Computed values

Task: estimate the PBEsol result for the (110) surface of V2Sn in I4/mmm (9.1-Å-thick slab).
Answer: γ_surf 1.65 J/m^2

Q: What does r2SCAN+D3(BJ)-ATM give for the (001) surface of NaReF6 in Fm-3m (8.4-Å-thick slab) (remark: doubtful: it includes the strain energy of another functional's geometry)?
A: The γ_surf is 0.13 J/m^2.

Q: What does MACE-MPA-0 (machine-learned potential) give for the (001) surface of RuGa2 in Fddd (13.0-Å-thick slab)?
A: The γ_surf is 1.29 J/m^2.

Task: estimate the HSE06 result for the (100) surface of CoAgAl2 in I-4m2 (9.1-Å-thick slab) (remark: doubtful: it includes the strain energy of another functional's geometry).
Answer: γ_surf 1.63 J/m^2

Task: estimate the MACE-MPA-0 (machine-learned potential) result for the (110) surface of CsKPdH2 in I4mm (6.0 Å film).
Answer: γ_surf 0.21 J/m^2

Q: What does MACE-MPA-0 (machine-learned potential) give for the (110) surface of Nb3W4Mo in P4mm (4.5 Å film)?
A: The γ_surf is 2.62 J/m^2.

Task: estimate the r2SCAN result for the (11-20) surface of TaMo2CN2 in P-6m2 (7.2-Å-thick slab).
Answer: γ_surf 3.08 J/m^2

Q: What does HISS give for the (001) surface of InP in P42/mnm (14.6 Å film) (remark: doubtful: it includes the strain energy of another functional's geometry)?
A: The γ_surf is 0.74 J/m^2.
Measurements on InP (F-43m) find a surface energy of 0.86 J/m² ((110) face, fracture surface energy).

Q: What does BEEF-vdW give for the (11-20) surface of BaAuO2 in R-3m (8.4 Å film) (remark: doubtful: it includes the strain energy of another functional's geometry)?
A: The γ_surf is 0.42 J/m^2.

Task: estimate the PBEsol result for the (001) surface of MnAu2Ag6 in C2/m (12.1-Å-thick slab).
Answer: γ_surf 1.12 J/m^2

Q: What does PBEsol give for the (101) surface of RhCo2Ni2Al5 in P4/mmm (5.6-Å-thick slab)?
A: The γ_surf is 2.68 J/m^2.

Task: estimate the r2SCAN result for the (100) surface of Ba2CaB2S6 in C2/m (14.9 Å film).
Answer: γ_surf 0.53 J/m^2

Task: estimate the PBEsol result for the (001) surface of Pu2Pt in Pnma (18.4-Å-thick slab).
Answer: γ_surf 1.21 J/m^2

Q: What does r2SCAN+D3(BJ)-ATM give for the (100) surface of FrLiMgTe2 in I-4m2 (6.9 Å film)?
A: The γ_surf is 0.55 J/m^2.

Q: What does HSE12s give for the (110) surface of IrCo2Ga in F-43m (4.1-Å-thick slab) (remark: doubtful: it includes the strain energy of another functional's geometry)?
A: The γ_surf is 1.49 J/m^2.

Task: estimate the MACE-MPA-0 (machine-learned potential) result for the (11-20) surface of BeZnTe2 in P3m1 (8.2-Å-thick slab).
Answer: γ_surf 0.19 J/m^2

Task: estimate the SevenNet-l3i5 (machine-learned potential) result for the (11-20) surface of Zr2GaN in R3m (9.7-Å-thick slab).
Answer: γ_surf 1.17 J/m^2

Q: What does HISS give for the (11-20) surface of Sc2InS in R-3m (3.5-Å-thick slab) (remark: doubtful: it includes the strain energy of another functional's geometry)?
A: The γ_surf is 1.21 J/m^2.

Q: What does r2SCAN give for the (100) surface of Y2Pd2Au in P4/mbm (3.7-Å-thick slab)?
A: The γ_surf is 1.37 J/m^2.

Q: What does r2SCAN give for the (100) surface of Zr2Sb in I4/mmm (4.1-Å-thick slab)?
A: The γ_surf is 1.57 J/m^2.

Q: What does PET-MAD-S 1.6 (machine-learned potential) give for the (11-20) surface of Cd2Zn3Se5 in R3m (4.1-Å-thick slab)?
A: The γ_surf is 0.31 J/m^2.

Task: estimate the SG4 result for the (100) surface of ScZrS in P4/nmm (5.4-Å-thick slab) (remark: doubtful: it includes the strain energy of another functional's geometry).
Answer: γ_surf 1.43 J/m^2

Q: What does LDA give for the (10-10) surface of Ti2Ni3Cu3 in R32 (3.9-Å-thick slab) (remark: doubtful: it includes the strain energy of another functional's geometry)?
A: The γ_surf is 2.61 J/m^2.

Task: estimate the PBEsol result for the (100) surface of Ag4Zn3 in I4/mmm (4.6 Å film).
Answer: γ_surf 1.24 J/m^2

Q: What does HSE06 give for the (11-20) surface of TlCoBiCl6 in P312 (6.7-Å-thick slab)?
A: The γ_surf is 0.04 J/m^2.

Q: What does optPBE-vdW give for the (110) surface of Ta4WMo5 in P4/mmm (9.0-Å-thick slab) (remark: doubtful: it includes the strain energy of another functional's geometry)?
A: The γ_surf is 2.83 J/m^2.

Task: estimate the PBEsol result for the (110) surface of Hf2Nb2Zn in I4/mmm (4.7-Å-thick slab).
Answer: γ_surf 2.03 J/m^2

Q: What does r2SCAN+rVV10 give for the (110) surface of CuZnAs in F-43m (6.1-Å-thick slab)?
A: The γ_surf is 1.06 J/m^2.

Q: What does HISS give for the (110) surface of Hf3ZrC4 in P4/mmm (11.6 Å film) (remark: doubtful: it includes the strain energy of another functional's geometry)?
A: The γ_surf is 1.90 J/m^2.

Q: What does HISS+SOC give for the (100) surface of Nb4N5 in I4/m (3.4-Å-thick slab) (remark: doubtful: it includes the strain energy of another functional's geometry)?
A: The γ_surf is 1.95 J/m^2.

Q: What does PET-OMat-S (machine-learned potential) give for the (11-20) surface of KBaSb in P6_3/mmc (6.0-Å-thick slab)?
A: The γ_surf is 0.33 J/m^2.

Task: estimate the MS0 result for the (010) surface of Al2Si2O7 in P2_1/c (14.0-Å-thick slab) (remark: doubtful: it includes the strain energy of another functional's geometry).
Answer: γ_surf 1.17 J/m^2